Computed values

r2SCAN+rVV10 run on diamond(100)-(2×1) with H on both atoms of every dimer, one each, etch step H(g) → H (on its neighbour C), with the surface's C-C parted (the first reaction of H• near the C-C back bond of (*C)2(*CH)CH), 1.01 nm² supercell finished: q_Bader(C, reacting atom) at the TS = -0.08 e, q_Bader(H, reacting atom) at the TS = 0.00 e